Computed values

1. ordered InAs0.25Sb0.75(010) (C2/m, monoclinic), t_film = 4.2 Å: r2SCAN+D3(BJ)-ATM (remark: doubtful) density of states within about 0.2 eV of the Fermi energy 0.308 states/eV per atom
2. ordered Cd0.5Zn0.5O (Pna2_1, orthorhombic), Ag-on-Cd substitution, site fraction 1/8: B3LYP calculated largest energy gap near the Fermi level 1.382 eV, calculated E_gap (HOMO-LUMO) 1.382 eV, net μ_spin per cell 1 Bohr magnetons, largest on-site spin moment 0.368 Bohr magnetons
3. Ag2BaSe3SnTe (P1, triclinic), Zn-on-Ag substitution (site 1 of 2), site fraction 1/8: SCAN+rVV10 (remark: doubtful: it includes the strain energy of another functional's geometry) substitution energy E_sub 0.33 eV
4. HfO6PtSr2 (C2/m, monoclinic): r2SCAN lattice constant a 9.822 Å, cell length b 5.659 Å, lattice parameter c 5.723 Å
5. LaYRuPd (F-43m): MS0 density of states within about 0.4 eV of the Fermi energy 0.524 states/eV per atom
6. Mn2AgAl3 (P4/mmm), (110) surface, 7.8 Å film: PET-OMat-S (machine-learned potential) surface energy γ 1.49 J m⁻²
7. MgNi4Sc (F-43m, cubic), neutral Mg vacancy, 24-atom supercell, elemental reference states: revTPSS (remark: doubtful: it includes the strain energy of another functional's geometry) defect formation energy 2.37 eV
8. Au2BrCs3 (P4/mmm, tetragonal): PBEsol harmonic mean of the directional hole effective masses 0.323 m_0, isotropic shear modulus μ (Hill approximation) 8.90 GPa, Young's modulus (Voigt–Reuss–Hill average) 22.31 GPa, elastic modulus C11 25.48 GPa, elastic modulus C12 9.89 GPa
9. zinc-blende MgSe (F-43m), Ge substituting for Mg, 1 in 27: PBEsol calculated largest energy gap near the Fermi level 1.217 eV, calculated E_gap (HOMO-LUMO) 1.217 eV [expt.: undoped MgSe (zinc blende, F-43m): band gap = 4.05 eV (300 K)]
10. AlMg4Sn(101) (P4/mmm, tetragonal), t_film = 11.6 Å: MS-B86bl (remark: doubtful) density of states within about 0.2 eV of the Fermi energy 0.444 states/eV per atom
11. BNbV (I4/mmm, tetragonal): AM05 density of states within about 0.4 eV of the Fermi energy 0.468 states/eV per atom
12. gersdorffite (nickel arsenide sulfide) (P2_13, cubic): HSE06 density of states within about 0.4 eV of the Fermi energy 0.398 states/eV per atom
13. YGaI4 (C2/m), sheet, 3 layers: r2SCAN+rVV10 mean NN distance 3.043 Å, distance between the outermost atomic planes 17.16 Å, average layer-to-layer distance 6.835 Å
14. BeSb2 (C2/c, monoclinic): AM05 (remark: doubtful: it includes the strain energy of another functional's geometry) ΔH_f 0.10 eV atom⁻¹
15. RuTa2 (P-3m1, trigonal), Ti-on-Ta substitution (next to 5 Ru and 3 Ta), site fraction 1/24: PBEsol density of states within about 0.4 eV of the Fermi energy 0.500 states/eV per atom
16. I5In4Tl (Immm, orthorhombic), neutral I vacancy (site 1 of 3), supercell size: 30 atoms: r2SCAN net μ_spin per cell 1 Bohr magnetons, largest on-site spin moment 0.072 Bohr magnetons
17. Fe7Ti (Im-3m, cubic), neutral Fe vacancy (next to 8 Fe), 32-atom supercell, Ti-rich conditions: mBEEF (remark: doubtful: it includes the strain energy of another functional's geometry) defect formation energy 2.15 eV
18. Nb5W4Al (P4/mmm), (101) surface, 9.5 Å film: r2SCAN work function Φ 3.93 eV
19. SrCaCoMoO6 (I-4): SevenNet-0 (machine-learned potential) (remark: doubtful: the cell and its end members may not have kept one structure) formation energy referenced to the I4/m phases of Sr2CoMoO6 and Ca2CoMoO6 2.681 meV/atom
20. MgH6Cu3O6Cl2 (P-3m1), neutral Cu vacancy, 36-atom cell: HLE17 (remark: doubtful) net μ_spin per cell 1 Bohr magnetons, largest on-site spin moment 0.602 Bohr magnetons
21. Al2CoCu3Ti2 (Pm, monoclinic), Zn-on-Al substitution (5-fold site), site fraction 1/8: r2SCAN+rVV10+SOC density of states within about 0.4 eV of the Fermi energy 0.644 states/eV per atom
22. CaNiO3 (I4/mcm, tetragonal): HSEsol magnetic moment per atom 0.00 μ_B/atom
23. CoIn2Sc3 (P4/mmm, tetragonal), neutral Sc vacancy (12-fold site), supercell size: 24 atoms: r2SCAN+rVV10 spin polarisation near the Fermi level 11.80 %, net μ_spin per cell 3.362 Bohr magnetons, largest on-site spin moment 1.557 Bohr magnetons
24. Co2FeInN (P2/m, monoclinic), Al-on-Co substitution, site fraction 1/12: r2SCAN density of states within about 0.4 eV of the Fermi energy 0.455 states/eV per atom, spin polarisation near the Fermi level -45.75 %, net μ_spin per cell 24.06 Bohr magnetons, largest on-site spin moment 2.317 Bohr magnetons